When ZrIn$_3$ (I4/mmm, #139) is calculated with r2SCAN, the mean Bader basin volume V$_{Bader}$ of Zr is 17.7 Å³ and the mean Bader basin volume V$_{Bader}$ of In is 23.8 Å³.